DFT results

ordered CuSn0.5Ge0.5O3 in R3, No. 146; r²SCAN0; net magnetic moment: 0.20 μB per atom
AgIn in P-6m2, No. 187, biaxially strained by +1% in the (11-20) plane; PBEsol; lattice constant a: 3.199 Å; lattice constant c: 4.567 Å; density: 9.277 g/cm³; mean distance to the nearest neighbour: 2.924 Å; shortest distance from Ag to its first shell of neighbours: 2.924 Å; longest distance from Ag to its first shell of neighbours: 3.199 Å
WO3 in Pm-3m; SevenNet-l3i5 (machine-learned potential) (remark: without LO-TO splitting); highest zone-center phonon frequency: 587 cm⁻¹
Mg3CTe in Pm-3m, No. 221; LDA; calculated band gap: 0.66 eV
RuCrN2 in P3m1, No. 156; PBE; net magnetic moment: 0.54 μB per atom
CaY2CrO6 in R-3, No. 148, P = 8 GPa; PBEsol; change in volume: -5.900 %
ordered PbS0.75Se0.25 in R-3m, No. 166, biaxially strained by -3% in the (0001) plane; PBEsol; volume: 25.5 Å³ per atom
SrTiO3 in Amm2, +3% uniaxial strain along [001]; rigid-ion Morse (force field) (remark: doubtful); energy relative to the unstrained cell: 8.034 meV/atom; uniaxial stress, positive in tension: 6.999 GPa
ZrSi3C2Ge2 in P3m1, No. 156, P = 6 GPa; rev-vdW-DF2; density of states within about 0.2 eV of the Fermi level: 0.422 states/eV per atom
ordered Cd0.4Hg0.4Zn0.2Se in Imm2, No. 44; PBEsol; formation energy: -0.42 eV per atom
MgAgCu in Imma, No. 74, [010] axis strained uniaxially by +1%; PW91; density of states within about 0.2 eV of the Fermi level: 0.377 states/eV per atom
Ni2Cu3Al3 in P-6m2, No. 187; MACE-MPA-0 (machine-learned potential); elastic constant C44: 42.62 GPa